| compound | symmetry | system | theory | remark | substitution energy [eV] |
|---|---|---|---|---|---|
| gold | - | point defect In<sub>Au</sub>, 1 in 27 | HSE06 | doubtful | -0.97 |
| Mg-Y compound Mg<sub>2</sub>Y | I4<sub>1</sub>/amd, #141 | point defect Lu<sub>Y</sub>, 1 in 8 | r2SCAN | - | 0.15 |
| Ta<sub>3</sub>Nb<sub>2</sub>C<sub>2</sub>N<sub>3</sub> | P3m1, #156 | point defect Zr<sub>Ta</sub> (site 1 of 3), 1 in 12 | PET-OMat-S (machine-learned potential) | - | 0.44 |
| Ag-Cu-In compound Ag<sub>4</sub>CuIn | P4/mmm, #123 | point defect Mg<sub>Ag</sub> (13-fold site), 1 in 16 | r2SCAN+SOC | doubtful: it includes the strain energy of another functional's geometry | -0.42 |